Computed values

Within DFT (r2SCAN), tetragonal Ta₂VSi₂ in #127 is found to have an enthalpy of formation of -0.58 eV atom⁻¹.
Within RPA@r2SCAN, orthorhombic TiCaN₂ in #59 is found to have an enthalpy of formation of -1.45 eV atom⁻¹.
monoclinic Sn₄Ge₂Se₃Te₃ in #10 was studied in DFT-LDA, where its enthalpy of formation equals -0.23 eV atom⁻¹.
Within DFT (r2SCAN), monoclinic In₆PAs₂Sb₃ in #8 is found to have an enthalpy of formation of -0.28 eV atom⁻¹.
tetragonal TiW₆Ta in #123 was studied in DFT (r2SCAN), where its enthalpy of formation equals -0.07 eV atom⁻¹.
Within r2SCAN+SOC, orthorhombic Zn₄Pd in #71 (remark: doubtful: it includes the strain energy of another functional's geometry) is found to have an enthalpy of formation of -0.24 eV atom⁻¹.
Within MS0, tetragonal HfPd₂Ge₂ in #139 is found to have an enthalpy of formation of -0.56 eV atom⁻¹.
Within DFT-LDA, Pb3Zn2S2Te3 in Imm2 is found to have an enthalpy of formation of -0.26 eV atom⁻¹.
Within PET-OMAD-S (machine-learned potential), tetragonal CaGe₂S₃ in #139 is found to have an enthalpy of formation of -0.90 eV atom⁻¹.
Within SOGGA, trigonal FeMnCsCl₆ in #163 (remark: not the ground state; doubtful: it includes the strain energy of another functional's geometry) is found to have an enthalpy of formation of -1.12 eV atom⁻¹.
Within MACE-MPA-0+D3(BJ) (machine-learned potential), triclinic KSeO₄ in #2 is found to have an enthalpy of formation of -1.18 eV atom⁻¹.
Within rev-vdW-DF2, tetragonal ZnSnO₂ in #99 is found to have an enthalpy of formation of -1.29 eV atom⁻¹.
trigonal Bi₂Mg₇ in #162 was studied in DFT-LDA (remark: doubtful: it includes the strain energy of another functional's geometry), where its enthalpy of formation equals -0.05 eV atom⁻¹.
Within DFT (PBEsol), Nb3P2 in P4/mbm is found to have an enthalpy of formation of -0.87 eV atom⁻¹.
Within SOGGA, tetragonal Ba₄Zn₆TlSiSn₈ in #121 (remark: doubtful: it includes the strain energy of another functional's geometry) is found to have an enthalpy of formation of -0.40 eV atom⁻¹.
tetragonal MnNb₃ in #129 was studied in hybrid DFT (HSE06) (remark: not the ground state), where its enthalpy of formation equals 0.06 eV atom⁻¹.
Within hybrid DFT (HSE06), RbKC2 in P-1 is found to have an enthalpy of formation of 0.29 eV atom⁻¹.
Within hybrid DFT (HSE06), Pb2ZrTiO6 in P4/mmm (remark: doubtful: it includes the strain energy of another functional's geometry) is found to have an enthalpy of formation of -2.45 eV atom⁻¹.
Within DFT-LDA, thortveitite-type In₂Ge₂O₇ in #12 (remark: doubtful: it includes the strain energy of another functional's geometry) is found to have an enthalpy of formation of -1.98 eV atom⁻¹.
trigonal IrBaGeO₆ in #149 was studied in N12, where its enthalpy of formation equals -1.53 eV atom⁻¹.
Within r2SCAN+SOC, orthorhombic SnY₄PTe₂ in #74 (C2/m ordered phase, 46% dissimilar pairs) (remark: doubtful: it includes the strain energy of another functional's geometry) is found to have an enthalpy of formation of -1.53 eV atom⁻¹.
rhombohedral AgCo₂RhSc₄ in #166 was studied in PET-OMat-S (machine-learned potential), where its enthalpy of formation equals -0.46 eV atom⁻¹.
Within r2SCAN+D3(BJ)-ATM, Ru7Ge3Si in P-6m2 is found to have an enthalpy of formation of -0.03 eV atom⁻¹.
Within r2SCAN+D3(BJ)-ATM, trigonal BiZr₆Ti in #143 is found to have an enthalpy of formation of -0.14 eV atom⁻¹.